Simulation summary

cubic YIn₃N₄ (Pm3̄m) was studied in PET-OMat-S (machine-learned potential), where its largest normal-mode wavenumber at the simulation cell's Brillouin-zone center equals 466.6 cm-1 and its enthalpy of mixing ΔH_mix from the Fm3̄m end members YN and InN equals 20.01 meV per atom. cubic CsRbAgInBr₆ (F4̄3m) was studied in PBE+D3, where its volume per atom equals 33.9 Å^3/atom. Within r2SCAN, neutral Sc on the Na site in NaScNCl (R3m, No. 160) (calculated in a cell of 52 atoms) is found to have a net spin magnetic moment per cell of 2 μ_B and a maximum site-projected spin moment of 0.365 μ_B. hexagonal ordered Sn₀.₅Ge₀.₅ (P6̄m2) was studied in LDA, where its density of states N(E) averaged over approximately EF ± 0.2 eV equals 0.031 states/eV per atom.